Calculated properties

Ge₂SiN₄ (space group I4̄2d), neutral point defect V_Si, 28-atom cell, from the pure elements by GGA-PBE → formation energy 10.1 eV